First-principles data

TaIrCoAl (space group P4mm); PET-OMat-S (machine-learned potential); E_f: -0.59 eV per atom
BiSnSbS4, two-dimensional crystal; PET-MAD-S 1.6 (machine-learned potential); E_f: -0.35 eV per atom
alpha-Ga2O3 (space group R-3c); r2SCAN (remark: doubtful: it includes the strain energy of another functional's geometry); E_f: -2.10 eV per atom [lab value: Ga2O3 (monoclinic, C2/m): formation enthalpy = -1089.1 kJ/mol (298 K)]
V2MnNiO7 (space group C2); r2SCAN (remark: doubtful: it includes the strain energy of another functional's geometry); E_f: -2.26 eV per atom
Al8CuRh2Ta (space group Cmmm); MACE-MPA-0 (machine-learned potential); E_f: -0.31 eV per atom
B2CS (space group R3m); LDA (remark: doubtful: it includes the strain energy of another functional's geometry); E_f: -0.12 eV per atom
MoWS4, two-dimensional crystal; rSCAN; E_f: -0.98 eV per atom
K2NiF4-type ZrSr2O4; r2SCAN (remark: doubtful: it includes the strain energy of another functional's geometry); E_f: -3.39 eV per atom
SrCaTi2O6 (space group Imm2); SevenNet-0 (machine-learned potential); E_f: -3.17 eV per atom
Al2Ta (space group Fm-3m); SevenNet-l3i5 (machine-learned potential); E_f: 0.61 eV per atom
BiRh2 (space group Fm-3m); PBEsol; E_f: 0.17 eV per atom
CuAg5Sb2 (space group Pm); PBEsol; E_f: 0.05 eV per atom
GaAl2InN3Sb (space group P1); SevenNet-l3i5 (machine-learned potential); E_f: -0.29 eV per atom
Cu5CdO6 (space group Cm); PBE (remark: doubtful); E_f: -0.58 eV per atom
VFeS2Se2 (space group P-6m2); rVV10; E_f: -0.58 eV per atom
Cu2InAlS4 (space group P-3m1); PBE; E_f: -0.52 eV per atom
BiZnS (space group Pnma); LDA; E_f: -0.30 eV per atom
PbSrO2 (space group Pma2); PBE (remark: doubtful: it includes the strain energy of another functional's geometry); E_f: -1.86 eV per atom
Ge2ZrNbO6 (space group P4/mmm); r2SCAN; E_f: -2.02 eV per atom
B4 magnesium monoxide; RPBE; E_f: -2.59 eV per atom [lab value: MgO (Fm-3m): formation enthalpy = -601.6 kJ/mol (298 K, microcrystal)]
Sn3La5 (space group P63/mcm); SCAN (remark: doubtful: it includes the strain energy of another functional's geometry); E_f: -0.81 eV per atom
NbVSe2S2 (space group P3m1); rev-vdW-DF2; E_f: -0.94 eV per atom
NbTaLiRbO6 (space group R3m); SevenNet-l3i5+D3(BJ) (machine-learned potential); E_f: -2.52 eV per atom
BiSe3 (space group P4/mmm); PBEsol; E_f: 0.17 eV per atom
Bi3SbS6, two-dimensional crystal; PBE (remark: doubtful: it includes the strain energy of another functional's geometry); E_f: -0.31 eV per atom
Pb2LuSbO6 (space group P4/mmm); PBEsol; E_f: -1.80 eV per atom
Cu3MnNi4 (space group I4/mmm); SevenNet-0 (machine-learned potential); E_f: -0.01 eV per atom
cupric selenide (space group P42/mmc); LDA; E_f: -0.05 eV per atom [lab value: CuSe (P63/mmc): formation enthalpy = -39.5 kJ/mol (298 K)]
TaAlLuKO6 (space group P4mm); MACE-MPA-0 (machine-learned potential); E_f: -3.01 eV per atom
Pb2LiO6I (space group Fm-3m); PBE; E_f: -0.97 eV per atom
L21 AlRu2Ti; BLYP; E_f: -0.77 eV per atom
wurtzite indium mononitride; PET-OMat-S (machine-learned potential) (remark: doubtful: it includes the strain energy of another functional's geometry); E_f: 0.03 eV per atom [lab value: formation enthalpy = -4.6 kcal/mol (wurtzite, 298 K)]